hexagonal lanthanum sesquioxide (space group P-3m1), defect pair of F substituting for O and Zr substituting for La, charge +1, spin 1/2, on the O site with 6 La at a mean 2.73 Å, about C1 symmetry, nucleus: La with 6 O at 2.32 to 2.66 Å and 1 F at 2.76 Å, 4.08 Å from the atom with the most spin by HSE06 hybrid DFT => spin-up minus spin-down electron count in the atom's Voronoi cell 0.006 electrons, d-orbital spin population in the atom's PAW sphere 0.003 electrons, N$_f$↑ − N$_f$↓ in the atom's PAW sphere 0.001 electrons
α-Al2O3 (space group R-3c), C on Al's site next to C on Al's site, charge +3, spin 1/2, about C1 symmetry, nucleus: C with 3 O at 1.27 to 1.31 Å, part of the defect, 4.17 Å from the atom with the most spin by r2SCAN on HSE06 geometries => spin-up minus spin-down electron count in the atom's Voronoi cell 0.000 electrons